Calculated properties

Crystal; Symmetry; Case; Method; Remark; Static k value; measured
K2AlTlI6; R3; on the lattice of K2ScTlI6; DFT-PBEsol; -; 12.2; -
trigonal PtRbO6Cl; P312; -; r²SCAN+D3(BJ)-ATM; -; 8.2; -
Al6P5As; P3m1; -; DFT-PBEsol; -; 10.7; -
monoclinic Ta2ScLaO8; C2; under biaxial strain of -3% in the (100) plane, other dimensions fixed; DFT-PBEsol; -; 24.2; -
K6B2AsP3; P1; -; DFT-PBEsol; -; 9.6; -
monoclinic ordered MgS0.6Se0.4; Cm; -; DFT-PBEsol; -; 7.0; -
orthorhombic AlKRbF5; Pmmm; -; r²SCAN+D3(BJ)-ATM; -; 4.9; -
monoclinic SnSrO3; C2/m; -; DFT (r2SCAN); -; 11.8; SnSrO3 (perovskite, Pnma): static permittivity = 18 (ceramic, 293 K, at 1 MHz)
trigonal Cs3H2F; P-3m1; -; DFT-PBEsol; -; 9.8; -
monoclinic Zn3Mg3S2Te2Se2; Cm; -; DFT (r2SCAN); -; 8.6; -
TeO2; C2; +1.5% biaxial strain in the (100) plane; DFT (r2SCAN); -; 17.6; unstrained TeO2 (P41212): static permittivity = 23.4 (single crystal, 298 K)
orthorhombic Ta2ZnO6; Imm2; -; DFT-PBEsol; -; 74.2; Ta2ZnO6 (Pbcn): static permittivity = 38 (ceramic, at microwave frequency)
hexagonal NaO; P63/mmc; pressure: 1.5 GPa; DFT (r2SCAN); -; 5.8; -
Mg2Cd2Zn2Te5Se; C2; -; DFT-PBEsol; doubtful; 10.4; -
scheelite-type WSrO4; -; -; r²SCAN+D3(BJ); -; 8.6; static permittivity = 7.9 (ceramic, microwave frequency)
triclinic CdRbAsBr3Cl3; P1; -; DFT-PBEsol; -; 13.1; -